First-principles data

am-InGaZnO$_4$, O atom (bonded to 2 In and 1 Ga at 1.85 to 2.13 Å), quenched, defect-free, sample ID 7 by r2SCAN (remark: such values missed their lab check; a learned potential made the glass) -> electric quadrupole coupling constant C_Q of the O-17 nucleus 5.21 MHz, η (EFG) 0.30
amorphous In-Ga-Zn oxide (In:Ga:Zn = 4:2:3), O atom (bonded to 3 In and 1 Zn; 3.06 Å from the defect) at interstitial H (charge +1; as a hydroxyl; nearest metals Ga at 2.4 Å, In at 2.7 Å, Ga at 2.8 Å, In at 2.8 Å and In at 2.8 Å) by HSE06 on r²SCAN geometries (remark: such values missed their lab check; a learned potential made the glass) -> electric quadrupole coupling constant C_Q of the O-17 nucleus 2.21 MHz
a-InGaO (In:Ga = 3:1), O atom (bonded to 2 In and 1 Ga; 2.69 Å from the defect) at an O vacancy holding one H (charge -1; as H on metal; the missing O was bonded to 3 In and 1 Ga; nearest metals Ga at 1.6 Å, In at 2.3 Å, In at 2.6 Å, In at 3.0 Å and In at 3.6 Å) by HSE06 on r²SCAN geometries (remark: such values missed their lab check; a learned potential made the glass; it may ionize in a larger cell; metals trap two of the electrons, and in HSE06 such forms are almost never as stable as charge +1) -> electric quadrupole coupling constant C_Q of the O-17 nucleus 5.59 MHz
amorphous indium gallium zinc oxide with an atomic ratio of In:Ga:Zn = 3:1:1, O atom (bonded to 2 In, 1 Ga and 1 Zn at 1.95 to 2.35 Å), quenched, defect-free, sample ID 2 by LAK on r²SCAN geometries (remark: such values missed their lab check; a learned potential made the glass; the sign means little, as η is near 1) -> electric quadrupole coupling constant C_Q of the O-17 nucleus -1.92 MHz
amorphous indium gallium zinc oxide with an atomic ratio of In:Ga:Zn = 2:1:1, O atom (bonded to 1 In, 2 Ga and 1 Zn at 1.88 to 2.48 Å), quenched, defect-free, sample ID 6 by r²SCAN with semicore states (remark: such values missed their lab check; a learned potential made the glass) -> electric quadrupole coupling constant C_Q of the O-17 nucleus 2.75 MHz
amorphous Ga-Zn oxide (Ga:Zn = 1:1), O atom (bonded to 1 Ga and 2 Zn; 2.96 Å from the defect) at an O vacancy holding one H (charge +1; as H on metal; the missing O was bonded to 2 Ga and 2 Zn; nearest metals Zn at 1.8 Å, Zn at 2.0 Å, Ga at 2.5 Å, Zn at 3.0 Å and Ga at 3.0 Å) by r2SCAN (remark: such values missed their lab check; a learned potential made the glass) -> electric quadrupole coupling constant C_Q of the O-17 nucleus 4.98 MHz, η (EFG) 0.34
a-InGaO (In:Ga = 1:1), O atom (bonded to 4 In at 2.11 to 2.47 Å), quenched, defect-free, sample ID 1 by r2SCAN (remark: such values missed their lab check; a learned potential made the glass) -> electric quadrupole coupling constant C_Q of the O-17 nucleus -1.32 MHz, η (EFG) 0.85
a-GaZnO (Ga:Zn = 5:1), O atom (bonded to 3 Ga at 1.85 to 1.92 Å), quenched, defect-free, sample ID 1 by LAK on r²SCAN geometries (remark: such values missed their lab check; a learned potential made the glass) -> electric quadrupole coupling constant C_Q of the O-17 nucleus 5.69 MHz
amorphous indium gallium zinc oxide with an atomic ratio of In:Ga:Zn = 1:3:2, O atom (bonded to 1 In and 2 Ga; 3.18 Å from the defect) at an O vacancy (charge +2; the missing O was bonded to 3 Ga; nearest metals Ga at 1.9 Å, Ga at 1.9 Å, Ga at 2.4 Å, Zn at 2.7 Å and Zn at 3.1 Å) by HSE06 on r²SCAN geometries (remark: such values missed their lab check; a learned potential made the glass) -> electric quadrupole coupling constant C_Q of the O-17 nucleus 5.96 MHz
a-InZnO (In:Zn = 1:2), O atom (bonded to 2 In and 2 Zn at 1.97 to 2.20 Å) (the lower in coupling of 2 such), quenched, defect-free, sample ID 1 by r²SCAN with semicore states (remark: such values missed their lab check; a learned potential made the glass) -> electric quadrupole coupling constant C_Q of the O-17 nucleus 1.27 MHz
amorphous indium gallium zinc oxide with an atomic ratio of In:Ga:Zn = 1:2:1, O atom (bonded to 1 In, 1 Ga and 1 Zn; 2.90 Å from the defect) at an O vacancy (charge 0; the missing O was bonded to 1 In, 2 Ga and 1 Zn; nearest metals Ga at 1.6 Å, In at 1.6 Å, Zn at 1.9 Å, Ga at 3.2 Å and Ga at 3.2 Å) by LAK on r²SCAN geometries (remark: such values missed their lab check; a learned potential made the glass; includes a lasting rearrangement of the glass) -> electric quadrupole coupling constant C_Q of the O-17 nucleus 4.68 MHz
amorphous In-Ga-Zn oxide (In:Ga:Zn = 3:2:1), O atom (bonded to 2 In and 2 Zn; 3.37 Å from the defect) at an O vacancy holding one H (charge +1; as H on metal; the missing O was bonded to 2 In, 1 Ga and 1 Zn; nearest metals Ga at 1.9 Å, Zn at 2.5 Å, In at 2.7 Å, In at 3.1 Å and In at 3.6 Å) by HSE06 on r²SCAN geometries (remark: such values missed their lab check; a learned potential made the glass) -> electric quadrupole coupling constant C_Q of the O-17 nucleus 2.00 MHz
a-GaZnO (Ga:Zn = 1:5), O atom (bonded to 4 Zn; 3.57 Å from the defect) (the lower in coupling of 2 such) at an O vacancy (charge 0; the missing O was bonded to 4 Zn; nearest metals Zn at 1.5 Å, Zn at 1.7 Å, Zn at 2.0 Å, Zn at 2.1 Å and Zn at 2.8 Å) by HSE06 on r²SCAN geometries (remark: such values missed their lab check; a learned potential made the glass) -> electric quadrupole coupling constant C_Q of the O-17 nucleus -1.39 MHz
a-InZnO (In:Zn = 1:3), O atom (bonded to 1 In and 3 Zn at 1.89 to 2.21 Å), quenched, defect-free, sample ID 2 by HSE06 on r²SCAN geometries (remark: such values missed their lab check; a learned potential made the glass) -> electric quadrupole coupling constant C_Q of the O-17 nucleus 3.54 MHz
amorphous Ga2O3, O atom (bonded to 3 Ga at 1.82 to 2.00 Å), defect-free, quenched sample 3 by r²SCAN with semicore states (remark: such values missed their lab check; a learned potential made the glass) -> electric quadrupole coupling constant C_Q of the O-17 nucleus 6.00 MHz
amorphous In2O3, O atom (bonded to 3 In at 2.06 to 2.21 Å), defect-free, quenched sample 4 by LAK on r²SCAN geometries (remark: such values missed their lab check; a learned potential made the glass) -> electric quadrupole coupling constant C_Q of the O-17 nucleus 4.28 MHz
amorphous indium gallium zinc oxide with an atomic ratio of In:Ga:Zn = 1:1:4, O atom (bonded to 1 In and 3 Zn at 1.96 to 2.22 Å), quenched, defect-free, sample ID 1 by r2SCAN (remark: such values missed their lab check; a learned potential made the glass) -> electric quadrupole coupling constant C_Q of the O-17 nucleus -3.47 MHz, η (EFG) 0.23
amorphous In-Ga oxide (In:Ga = 2:1), O atom (bonded to 4 In; 2.94 Å from the defect) at an O vacancy holding two H (charge +2; as one H on metal and a hydroxyl; the missing O was bonded to 4 In; nearest metals In at 2.1 Å, In at 2.2 Å, In at 2.3 Å, In at 2.6 Å and In at 3.6 Å) by r2SCAN (remark: such values missed their lab check; a learned potential made the glass; the sign means little, as η is near 1) -> electric quadrupole coupling constant C_Q of the O-17 nucleus -1.79 MHz, η (EFG) 0.99
amorphous indium gallium zinc oxide with an atomic ratio of In:Ga:Zn = 1:4:1, O atom (bonded to 2 Ga and 1 Zn; 2.65 Å from the defect) at an O vacancy (charge 0; the missing O was bonded to 1 In and 1 Ga; nearest metals Ga at 1.6 Å, In at 1.7 Å, Ga at 2.8 Å, Zn at 3.0 Å and Ga at 3.7 Å) by HSE06 on r²SCAN geometries (remark: such values missed their lab check; a learned potential made the glass) -> electric quadrupole coupling constant C_Q of the O-17 nucleus 5.12 MHz
amorphous Ga-Zn oxide (Ga:Zn = 1:2), O atom (bonded to 4 Zn; 2.60 Å from the defect) at interstitial H (charge -1; as a hydroxyl; nearest metals Ga at 2.3 Å, Zn at 2.4 Å, Ga at 2.7 Å, Ga at 2.8 Å and Zn at 2.9 Å) by r2SCAN (remark: such values missed their lab check; a learned potential made the glass; metals trap two of the electrons, and in HSE06 such forms are almost never as stable as charge +1) -> electric quadrupole coupling constant C_Q of the O-17 nucleus 5.25 MHz, η (EFG) 0.06
amorphous indium gallium zinc oxide with an atomic ratio of In:Ga:Zn = 2:2:1, O atom (bonded to 3 In; 3.36 Å from the defect) at interstitial H (charge +1; as a hydroxyl; nearest metals In at 2.5 Å, In at 2.7 Å, In at 2.7 Å, In at 2.7 Å and Zn at 2.7 Å) by LAK on r²SCAN geometries (remark: such values missed their lab check; a learned potential made the glass; includes a lasting rearrangement of the glass) -> electric quadrupole coupling constant C_Q of the O-17 nucleus 2.76 MHz
amorphous indium gallium zinc oxide with an atomic ratio of In:Ga:Zn = 10:1:1, O atom (bonded to 4 In at 2.13 to 2.39 Å), quenched, defect-free, sample ID 4 by LAK on r²SCAN geometries (remark: such values missed their lab check; a learned potential made the glass) -> electric quadrupole coupling constant C_Q of the O-17 nucleus 1.12 MHz
amorphous In-Ga-Zn oxide (In:Ga:Zn = 1:1:2), O atom (bonded to 1 Ga and 2 Zn at 1.84 to 1.94 Å) (the higher in coupling of 2 such), defect-free, quenched sample 6 by LAK on r²SCAN geometries (remark: such values missed their lab check; a learned potential made the glass) -> electric quadrupole coupling constant C_Q of the O-17 nucleus 5.05 MHz
amorphous indium gallium zinc oxide with an atomic ratio of In:Ga:Zn = 3:1:2, O atom (bonded to 3 In and 1 Zn; 3.10 Å from the defect) at an O vacancy holding one H (charge +1; as H on metal; the missing O was bonded to 2 In, 1 Ga and 1 Zn; nearest metals In at 2.0 Å, In at 2.2 Å, Ga at 2.3 Å, Zn at 2.9 Å and Ga at 3.3 Å) by HSE06 on r²SCAN geometries (remark: such values missed their lab check; a learned potential made the glass) -> electric quadrupole coupling constant C_Q of the O-17 nucleus 2.74 MHz
amorphous In-Ga oxide (In:Ga = 1:2), O atom (bonded to 1 In and 3 Ga at 1.88 to 2.34 Å), defect-free, quenched sample 1 by HSE06 on r²SCAN geometries (remark: such values missed their lab check; a learned potential made the glass) -> electric quadrupole coupling constant C_Q of the O-17 nucleus -3.05 MHz